Simulation summary

formula  symmetry  case  functional  remark  CBM effective mass [m0]
Mo1 Se6 Te2 W3  Pmm2  -  r2SCAN+rVV10  doubtful  0.59
Ba1 O4 Sn1 Sr1  Cmcm  -  HLE16  -  0.51
As3 Cd2 Cs1 Mg2  Pmmm  -  GGA-PBEsol  -  0.09
H4 K2 O10 S2 Sn1  P-1  -  GGA-PBEsol  doubtful  1.90
O6 Sc1 Y3  R3  +1.6% uniaxial strain along [0001], other dimensions held  HSE  doubtful  0.60
As1 Ca1 O6 Sb1  P312  -  r²SCAN  -  0.43
Na3 S1 Se3 V1  R3m  -  HSE12s  -  2.86
Al1 Na1 O6 Zr2  Pmm2  -  r²SCAN  doubtful  1.22
Ga3AlNP3  Pmm2  -  GGA-PBEsol  doubtful  0.12
Ga1 Se1 Te1  P1  -  rMGGAC  -  0.30
Au1 K3 O2 Te1 Tl2  P-4m2  -  HSE  -  0.53
C32H34N2O2S2  P-1  at 3 GPa  HSE06+D3(BJ)  doubtful: the cell isn't fully relaxed  1.72
LaTaN2O  Fmmm  -0.75% biaxial strain in the (001) plane  r²SCAN  -  0.39
PbSnCdSe3  P21/m  -  SOGGA  -  0.21
LaSn2BiO6  R-3  +1.5% uniaxial strain along [11-20]  r²SCAN  -  0.82
Mg1 Pb3 S4  P4/mmm  +3% biaxial strain in the (001) plane  optB86b-vdW  -  0.17
C26H26S2  P-1  -  rVV10  doubtful  3.28
Bi2Sb4O8BrCl  I4/mmm  -  AM05  -  0.29
CsLiZrF6  P312  -  HSE  doubtful  1.25
cubic lead scandium niobate  Fm-3m  -  LDA  -  0.27
rhombohedral BiAlO3  R3c  +1.2% uniaxial strain along [11-20]  GGA-PBEsol  -  0.39
trirutile magnesium tantalate  -  -  GGA-PBEsol  -  1.42
As4 S3 Se2  C2/c  -1.2% uniaxial strain along [100]  r2SCAN+D3(BJ)  -  0.54
Ca3 O1 Te2  P-3m1  -  M06-SX  -  0.33
sodium uranate(V) (NaUO3)  Pm-3m  -  TM  doubtful  1.34
Hg3 S4 Sn1  P-43m  -1% biaxial strain in the (001) plane  v2-sregTM  -  0.31
H2 K1 O3 P1 S1  Cm  +3% biaxial strain in the (001) plane  LAK  -  0.45
cubic aluminum nitride  F-43m  at 3 GPa  r²SCAN  -  0.37
Cd2 Hg1 Te4 Zn1  Cm  +3% shear strain between [001] and [010]  r²SCAN  -  0.06
Al2 Ga1 In3 Sb6  Pmm2  -  r²SCAN  -  0.04
C6H3F3  C2/c  at 6 GPa  HSE06+D3(BJ)  -  2.68
delafossite silver aluminate  R-3m  -1.5% uniaxial strain along [11-20]  GGA-PBEsol  -  0.50